DFT results

Formula & Space group & System & Functional & Result \\
\hline
WTi2SnS8 & C2/m & neutral Ti vacancy, 36-atom cell & r2SCAN+SOC & DOS near E_F (about ±0.4 eV) 0.286 states/eV per atom \\
Fe2TlSe2 & No. 139 & - & HSE12s & theoretical band gap 0.00 eV \\